Formula & Space group & Case & Functional & Result & measured \\
\hline
orthorhombic WNb$_{3}$O$_{8}$ & No. 47 & - & PET-OMat-S (machine-learned potential) & shear modulus (Hill average) 86.76 GPa; Young's modulus (Hill average) 231.2 GPa; Poisson's ratio (Hill average) 0.332; longitudinal speed of sound in a polycrystal 7.211 km/s; transverse speed of sound in a polycrystal 3.615 km/s; elastic Debye temperature 522.8 K & - \\
hexagonal ordered MnSe$_{0.5}$Te$_{0.5}$ & No. 187 & - & PET-OMat-S (machine-learned potential) & shear modulus (Hill average) 21.05 GPa; Young's modulus (Hill average) 51.52 GPa; elastic constant C11 58.70 GPa; elastic constant C12 16.31 GPa; elastic constant C13 17.74 GPa; elastic constant C33 58.88 GPa & - \\
rhombohedral MgBi$_{2}$TiS$_{6}$ & No. 146 & - & PET-OMat-S (machine-learned potential) & shear modulus (Hill average) 22.78 GPa; Young's modulus (Hill average) 59.80 GPa; elastic constant C11 91.73 GPa; elastic constant C12 47.59 GPa; elastic constant C13 34.20 GPa; elastic constant C33 71.08 GPa & - \\
hexagonal K$_{3}$Cl$_{2}$I & No. 187 & - & MACE-MPA-0 (machine-learned potential) & shear modulus (Hill average) 7.82 GPa; Young's modulus (Hill average) 20.28 GPa; elastic constant C11 26.43 GPa; elastic constant C12 13.96 GPa; elastic constant C13 8.05 GPa; elastic constant C33 36.54 GPa & - \\
Zn4SSe2Te & P3m1 & - & Stillinger-Weber (force field) & shear modulus (Hill average) 34.45 GPa; Young's modulus (Hill average) 91.01 GPa; elastic constant C11 150.9 GPa; elastic constant C12 72.40 GPa; elastic constant C13 52.34 GPa; elastic constant C33 117.3 GPa & - \\
monoclinic PtPd$_{2}$CoSi$_{4}$ & No. 6 & - & SevenNet-l3i5 (machine-learned potential) & shear modulus (Hill average) 41.44 GPa; Young's modulus (Hill average) 114.8 GPa; Poisson's ratio (Hill average) 0.385; longitudinal speed of sound in a polycrystal 5.129 km/s; transverse speed of sound in a polycrystal 2.219 km/s; elastic Debye temperature 307.6 K & - \\
wurtzite gallium arsenide & - & - & GFN1-xTB (tight binding) & shear modulus (Hill average) 29.79 GPa; Young's modulus (Hill average) 75.82 GPa; elastic constant C11 98.42 GPa; elastic constant C12 38.01 GPa; elastic constant C13 27.56 GPa; elastic constant C33 117.5 GPa & GaAs (F-43m): shear modulus 46.6 GPa, Young's modulus 116 GPa \\
tetragonal Hf$_{2}$GeSiO$_{8}$ & No. 119 & same cell size and shape as Hf$_{2}$SnSiO$_{8}$ & PET-OMat-S (machine-learned potential) & shear modulus (Hill average) 79.11 GPa; Young's modulus (Hill average) 203.3 GPa; elastic constant C11 292.9 GPa; elastic constant C12 53.08 GPa; elastic constant C13 108.3 GPa; elastic constant C33 302.1 GPa & - \\
trigonal NbSi$_{3}$C$_{4}$ & No. 156 & - & MACE-MPA-0 (machine-learned potential) & shear modulus (Hill average) 94.48 GPa; Young's modulus (Hill average) 243.2 GPa; elastic constant C11 338.8 GPa; elastic constant C12 124.9 GPa; elastic constant C13 111.7 GPa; elastic constant C33 337.3 GPa & - \\
face-centered cubic technetium & - & - & MACE-MPA-0 (machine-learned potential) & shear modulus (Hill average) 80.92 GPa; Young's modulus (Hill average) 220.7 GPa; elastic constant C11 366.2 GPa; elastic constant C12 222.5 GPa; elastic constant C44 87.59 GPa; Poisson's ratio (Hill average) 0.364 & Tc (hcp, P63/mmc): shear modulus 123 GPa (polycrystal, 298 K), Young's modulus 318 GPa (polycrystal, 298 K), Poisson's ratio 0.31 \\
diamond-cubic Ge & Fd-3m & - & LDA & shear modulus (Hill average) 48.46 GPa; Young's modulus (Hill average) 118.5 GPa; elastic constant C11 119.1 GPa; elastic constant C12 47.57 GPa; elastic constant C44 59.38 GPa; Poisson's ratio (Hill average) 0.223 & shear modulus 54.8 GPa, Young's modulus 130 GPa, C11 129 GPa (single crystal, 300 K), C12 47.9 GPa (single crystal, 293 K, ultrasonic), C44 67.1 GPa (single crystal, 298 K), Poisson's ratio 0.278 (cubic) \\
monoclinic Ga$_{6}$P$_{4}$SbAs & No. 8 & - & MACE-MPA-0+D3(BJ) (machine-learned potential) & shear modulus (Hill average) 41.28 GPa; Young's modulus (Hill average) 105.5 GPa & - \\
cubic platinum & No. 225 & - & EAM (force field) & shear modulus (Hill average) 62.11 GPa; Young's modulus (Hill average) 173.5 GPa; elastic constant C11 341.8 GPa; elastic constant C12 250.0 GPa; elastic constant C44 76.06 GPa; Poisson's ratio (Hill average) 0.397 & shear modulus 64 GPa (approximate, sample dependent), Young's modulus 173 GPa (fcc), C11 347 GPa (fcc), C12 250.7 GPa (cubic, single crystal), C44 76.5 GPa (fcc), Poisson's ratio 0.38 (fcc) \\
trigonal sulfur & No. 152 & - & LDA & shear modulus (Hill average) 11.81 GPa; Young's modulus (Hill average) 30.39 GPa; elastic constant C11 21.49 GPa; elastic constant C12 9.66 GPa; elastic constant C13 23.24 GPa & S (Fddd): Young's modulus 19.4 GPa; S (orthorhombic, Fddd): shear modulus 5.3 GPa (single crystal, 298 K, isotropic aggregate value) \\
rhombohedral Ir$_{2}$Co$_{3}$Si$_{10}$ & No. 166 & - & PET-OMat-S (machine-learned potential) & shear modulus (Hill average) 54.02 GPa; Young's modulus (Hill average) 144.7 GPa; elastic constant C11 214.2 GPa; elastic constant C12 98.08 GPa; elastic constant C13 123.2 GPa; elastic constant C33 245.1 GPa & - \\
tetragonal BaSrIrO$_{4}$ & No. 107 & - & SevenNet-0 (machine-learned potential) & shear modulus (Hill average) 36.69 GPa; Young's modulus (Hill average) 98.91 GPa; elastic constant C11 146.7 GPa; elastic constant C12 89.64 GPa; elastic constant C13 78.86 GPa; elastic constant C33 192.5 GPa & - \\
rhombohedral ordered In$_{0.4}$Ga$_{0.6}$N & No. 160 & - & PBEsol & shear modulus (Hill average) 73.50 GPa; Young's modulus (Hill average) 191.2 GPa; elastic constant C11 274.8 GPa; elastic constant C12 102.5 GPa; elastic constant C13 87.45 GPa & - \\
Ag & Fm-3m & - & GFN1-xTB (tight binding) & shear modulus (Hill average) 23.98 GPa; Young's modulus (Hill average) 67.18 GPa; elastic constant C11 133.5 GPa; elastic constant C12 102.9 GPa; elastic constant C44 32.40 GPa & shear modulus 30.3 GPa (fcc), Young's modulus 83 GPa (polycrystal, annealed, commercial purity), C11 123 GPa, C12 97.3 GPa, C44 46.12 GPa (fcc, single crystal, 300 K) \\
Sn2Si4CGe5 & P1 & - & PET-OMAD-S (machine-learned potential) & shear modulus (Hill average) 41.00 GPa; Young's modulus (Hill average) 103.7 GPa; Poisson's ratio (Hill average) 0.264; Vickers hardness (empirical estimate) 6.192 GPa; longitudinal speed of sound in a polycrystal 5.191 km/s; transverse speed of sound in a polycrystal 2.938 km/s & - \\
Al$_2$GaInO$_6$ & R3 & - & MACE-MPA-0 (machine-learned potential) & shear modulus (Hill average) 94.84 GPa; Young's modulus (Hill average) 244.9 GPa; elastic constant C11 356.9 GPa; elastic constant C12 149.6 GPa; elastic constant C13 108.5 GPa; elastic constant C33 319.1 GPa & - \\
rock-salt SnSe & Fm-3m & - & PBE & shear modulus (Hill average) 29.78 GPa; Young's modulus (Hill average) 74.25 GPa; elastic constant C11 125.0 GPa; elastic constant C12 10.69 GPa; elastic constant C44 18.64 GPa; Poisson's ratio (Hill average) 0.246 & SnSe (Pnma): Young's modulus 26.4 GPa (ultrasonic pulse echo), Poisson's ratio 0.37 (ultrasonic pulse echo); SnSe (α, Pnma): shear modulus 16 GPa \\
rhombohedral ordered Sc$_{0.5}$Al$_{0.5}$N & No. 166 & - & PBE & shear modulus (Hill average) 147.1 GPa; Young's modulus (Hill average) 360.8 GPa; elastic constant C11 449.0 GPa; elastic constant C12 122.4 GPa; elastic constant C13 84.85 GPa & - \\
rhombohedral scandium aluminate & No. 155 & - & r2SCAN & shear modulus (Hill average) 112.2 GPa; Young's modulus (Hill average) 287.4 GPa; elastic constant C11 394.8 GPa; elastic constant C12 165.7 GPa; elastic constant C13 129.9 GPa & ScAlO3 (perovskite, Pnma): shear modulus 140 GPa (isotropic aggregate value) \\
L12 Cu$_{3}$Pd & No. 221 & - & SevenNet-l3i5 (machine-learned potential) & shear modulus (Hill average) 51.45 GPa; Young's modulus (Hill average) 138.7 GPa; elastic constant C11 186.8 GPa; elastic constant C12 133.9 GPa; elastic constant C44 80.08 GPa; Poisson's ratio (Hill average) 0.347 & - \\